{"compound": "magnetite (Fe₃O₄)", "method": "r2SCAN meta-GGA", "magnetic moment [μ_B/atom]": 0.6, "observed": "saturation moment per atom 0.571 μB (cubic)"}
{"compound": "monoclinic MnCl₃", "space_group": "C2/c", "method": "r²SCAN+U", "magnetic moment [μ_B/atom]": 1.0}
{"compound": "orthorhombic Rb₂PdI₃Br", "space_group": "Amm2", "method": "r²SCAN+rVV10", "magnetic moment [μ_B/atom]": 0.0}
{"compound": "monoclinic NaLiBe₂N₂", "space_group": "P2₁", "method": "r²SCAN+rVV10", "magnetic moment [μ_B/atom]": 0.0}